With DFT-r2SCAN, we obtain for tetragonal Mo₂ZnSi₂ (P4/mbm) a density of 7.47 g/cm³, an energy above competing phases of 111 meV/atom, a cohesive energy of 4.64 eV/atom and a states at Fermi level of 0.15 per eV per atom. With DFT-r2SCAN, we obtain for monoclinic Sm₄Re₃Al₅ (C2) (spin-unpolarized) a formation energy of -0.39 eV per atom. With r2SCAN+rVV10, we obtain for monoclinic SnCl₄ (P2₁/c) a bulk modulus of 8 GPa. Calculations on triclinic Pt₄AlSn₃Te₄ (P1) with r2SCAN+rVV10 yield a volume of 22.5 Å³ per atom. With RPBE, we obtain for the (100) surface of cubic BaNbO₃ (P23) an adsorption energy of H by RPBE of -0.78 eV. Calculations on tetragonal CsBaNb₂₂Bi₄ (P4mm) with r2SCAN+rVV10 yield a formation energy of -0.06 eV per atom. Calculations on hexagonal GaTiV₂N₂ (P6₃/mmc) with DFT-r2SCAN yield a largest atomic moment of 1.07 μB, a magnetisation of 0.00 T, a size of the spin polarisation at Fermi level of 0.00 % and a lead of parallel spins over the best other order of -83 meV per magnetic atom. With DFT-r2SCAN, we obtain for cubic MnN (F-43m) a largest atomic moment of 2.84 μB, a magnetisation of 0.00 T, a size of the spin polarisation at Fermi level of 0.00 % and a lead of parallel spins over the best other order of -151 meV per magnetic atom. Experimentally, MnN (θ, tetragonally distorted rocksalt, I4/mmm) has an ordered moment of 3.3 μB (for Mn, 298 K, neutron powder diffraction). With r2SCAN+D4, we obtain for monoclinic SiTeS (P2₁/c) a volume of 28.6 Å³ per atom. With DFT-r2SCAN, we obtain for hexagonal Ba₈Au₉Bi₉ (P6₃mc) a density of 8.84 g/cm³, an energy above competing phases of 40 meV/atom, a cohesive energy of 3.43 eV/atom and a states at Fermi level of 0.17 per eV per atom. Calculations on tetragonal Sr₇PtSn₈O₂₄ (P4mm) with DFT-r2SCAN yield a volume of 13.4 Å³ per atom. With DFT-r2SCAN, we obtain for the (111) surface of cubic K₈SiTe₃F₆ (Pm-3m) a semilocal ionisation energy of 3.74 eV and a semilocal electron affinity of 0.92 eV. Calculations on LiBiSeI2 (P3c1) with r2SCAN+rVV10 yield a density of 5.31 g/cm³, an energy above competing phases of 51 meV/atom and a cohesive energy of 2.75 eV/atom. Calculations on monoclinic Ba₂YAlO₅ (P2₁/m) with an estimate of Ce³⁺'s light (r2SCAN+U ΔSCF and a learned potential's force constants) yield an estimated Stokes shift of Ce³⁺ of 0.37 eV and an estimated width of each of Ce³⁺'s two emission bands at 300 K of 258 meV. With DFT-r2SCAN, we obtain for Nb13VAlB30 (P-6m2) a formation energy of -0.70 eV per atom. Calculations on the (111) surface of orthorhombic Cs₂C₂O₄ (Pbam) with DFT-r2SCAN yield a surface energy of 0.19 J/m². Calculations on monoclinic Cu₆Cd₅PdAl₆S₁₈ (Cm) with r2SCANh yield a magnetic moment of 0.00 μB per atom. Calculations on tetragonal LiCd₈Be₆AlTe₁₆ (P-4) with r2SCAN+rVV10 yield a formation energy of -0.51 eV per atom. Calculations on the (011) surface of orthorhombic Cu₄ZnAl (Amm2) with DFT-r2SCAN yield a surface energy of 1.55 J/m². Calculations on trigonal SrAl₂C₂ (P-3m1) with DFT-HSE06 yield a theoretical least direct gap of 2.14 eV and a theoretical band gap with spin-orbit coupling of 1.12 eV. Calculations on Mg9Zn2O10(OH)F (P21/m) with r2SCAN+rVV10, without spin-orbit coupling, over all directions yield an electron effective mass of 0.39 electron masses. Calculations on triclinic Cs₁₂Ag₅BiCuV₅Te₂₄ (P1) with DFT-HSE06 yield a theoretical least direct gap of 1.48 eV and a theoretical band gap with spin-orbit coupling of 1.23 eV. With DFT-r2SCAN, we obtain for TlZr2AsS2 (P-3m1) a density of 6.32 g/cm³, an energy above competing phases of 53 meV/atom, a cohesive energy of 5.01 eV/atom and a states at Fermi level of 0.48 per eV per atom. With DFT-r2SCAN, we obtain for triclinic NiTi₉O₁₅ (P-1) a formation energy of -3.02 eV per atom.